* Zr₃ZnP (No. 63): optB86b-vdW density of states within about 0.2 eV of the Fermi level 0.759 states/eV per atom
* TiRu₂RhAl₂ (No. 99): PET-OMat-S (machine-learned potential) lowest optical phonon at the zone centre (negative if imaginary) 113.3 cm⁻¹
* Sr6TeS4Se (C2/m), at 0.5 GPa: r²SCAN (remark: doubtful) electron effective mass 0.41 electron masses
* TbMnSb₂ (No. 129), (001)-plane biaxial strain: +2.4%: r²SCAN magnetic moment 1.53 μB per atom
* SnGe₇C₂ (No. 119): LDA density of states within about 0.2 eV of the Fermi level 0.188 states/eV per atom
* TiMnAu₄Zn₂ (No. 123): PBEsol+DMFT computed band gap 0.00 eV
* CaMnO₂ (No. 123), ferromagnetic alignment: r²SCAN volume 12.1 Å³ per atom
* ZnInPS (No. 160): r²SCAN formation energy -0.63 eV per atom
* simple cubic Bi (Pm-3m): HSE06 computed band gap 0.00 eV; vs measured: Bi (phase not stated): band gap 0.8 eV (monolayer, planar honeycomb bonded to SiC(0001), topologically nontrivial gap)
* CV₂ (No. 164), uniaxially strained by -1.2% along [0001]: HSE06 computed band gap 0.00 eV; vs measured: unstrained VC0.5 (alloy, orthorhombic, Pbcn): band gap 0 eV (a metal, no gap)
* W₆IrRh (No. 200): PBEsol bulk modulus 327 GPa
* Fe₂Co₇Pt₃ (No. 8), (001)-plane biaxial strain: -3%: PET-OMat-S (machine-learned potential) volume 11.7 Å³ per atom